Crystal	Method	Remark	Result
O adsorbed on monolayer Al on Nb(110) under +0.8% strain	PET-MAD (a learned potential)	-	O adsorption energy at 1/4 ML coverage -5.45 eV; adsorption energy E<sub>ads</sub> of the O added between 1/4 and 1/2 ML -5.59 eV; adsorption energy of oxygen on increasing the coverage from 1/2 to 1 ML -5.98 eV; O–surface stretching frequency at 1/4 ML 326 1/cm
Tl migration along the Si⁰-Si³⁺-O path at a rough Si(001)/SiO<sub>2</sub> interface (entry 19, Si-Si bond length 2.35 Å, Si-O-Si angle 140°)	PET-MAD (a learned potential)	-	energy of formation relative to the atom in the silicon crystal 2.79 eV; activation barrier E<sub>a</sub> for the diffusion jump 1.72 eV
O* on +4.3%-strained V/V/Ni(111)	PET-MAD (a learned potential)	-	O adsorption energy at 1/4 ML coverage -6.26 eV; adsorption energy E<sub>ads</sub> of the O added between 1/4 and 1/2 ML -5.27 eV; adsorption energy of oxygen on increasing the coverage from 1/2 to 1 ML -4.45 eV; O–surface stretching frequency at 1/4 ML 562 1/cm
O-segregated Σ5(210) boundary in Rh (interstitial position 1)	LDA (VASP, on a learned potential's structure)	-	segregation energy per defect -1.59 eV; grain boundary formation energy 0.0922 J m-2
O-Si(IV)-O pathway for oxygen transport in amorphous SiO<sub>2</sub> (structure A, around site 123, 155° and 147° Si-O-Si linkages)	r2SCAN (VASP, on a learned potential's structure)	-	energy after the jump minus energy before 0.0482 eV; activation barrier E<sub>a</sub> for the diffusion jump 1.64 eV
B substituting for Ge in plane 1 at the interface of amorphous Ti<sub>0.33</sub>(Si,Ge)0.67 on Si<sub>0.5</sub>Ge<sub>0.5</sub> (site 3, with 1 Ti, 2 Ge and 1 Si neighbors, sample 2)	r²SCAN	-	volume increase due to the dopant -2.26 Å3; energy change remaining after removal of the dopant -0.00059 eV; magnitude of the irreversible volume change left after dopant removal 0.096 Å3
S substituting for Si in plane 1 (site 1, 4 Si neighbors) at the a-Pt<sub>0.50</sub>Si<sub>0.50</sub>/Si interface, sample 1	HSE06 (VASP, unrelaxed)	-	segregation energy E<sub>seg</sub> from the bulk -1.34 eV; Φ<sub>Bn</sub> shift -0.651 eV
Cu Σ17(410) GB with a loose-site vacancy and a tight-site vacancy	PET-MAD (a learned potential, grain ang: 16, relaxed ang: 12)	-	segregation energy per defect -0.735 eV; GB expansion e<sub>GB</sub> 0.447 angstrom
W Σ3(112) grain boundary with S substituted at the tight site	PET-MAD (a learned potential)	-	segregation energy per defect -1.75 eV; grain boundary formation energy -1.55 J m-2; GB expansion e<sub>GB</sub> 1.10 angstrom
(0001) twist boundary (Σ7 CSL) of Ru with S solute occupying the small-volume host site	LDA (CP2K, unrelaxed, minimal basis)	-	resistance-area product 0.5732 fΩ m²
the reaction of HF with H2Si in an H-capped Si4O4 ring	B3LYP-D4 (Psi4)	-	E<sub>act</sub> 0.794 eV; ΔE -0.387 eV
O<sub>ads</sub> on Ag/Pt(111) capped with one monolayer of Al (strain = -0.5%)	r2SCAN (our DFT code, free layers: 2, k points: 12, layers: 4, spin orbit: False)	-	O adsorption energy at 1/4 ML coverage -4.35 eV; adsorption energy E<sub>ads</sub> of the O added between 1/4 and 1/2 ML -4.83 eV
(10-14) grain boundary in Ru with a vacancy at the tight site in a 2-fold supercell	PET-MAD (a learned potential)	-	segregation energy per defect -1.28 eV; grain boundary formation energy 1.82 J m-2; GB expansion e<sub>GB</sub> 0.282 angstrom
As for Si in plane 4 (site 3, with 2 Ge and 2 Si as neighbours) at a contact of amorphous Ti0.50(Si,Ge)0.50 on Si0.5Ge0.5, wide sample 3	a tunnelling model on r2SCAN (VASP, relaxed)	-	log₁₀ of the contact resistance-area product in Ω·cm² -9.27
O<sub>2</sub> on Os_ML/Ir(111) (ε = -1.5%, θ<sub>O</sub> = 3/4 ML)	BEEF-vdW (Quantum ESPRESSO)	may be unconverged	Φ before O<sub>2</sub> adsorption 6.23 eV
O<sub>ads</sub> on Os/Re(0001) capped with one monolayer of Ir (strain = -4.2%)	PET-MAD (a learned potential)	-	O adsorption energy at 1/4 ML coverage -2.32 eV; adsorption energy E<sub>ads</sub> of the O added between 1/4 and 1/2 ML -1.93 eV; adsorption energy of oxygen on increasing the coverage from 1/2 to 1 ML -0.215 eV; O–surface stretching frequency at 1/4 ML 523 1/cm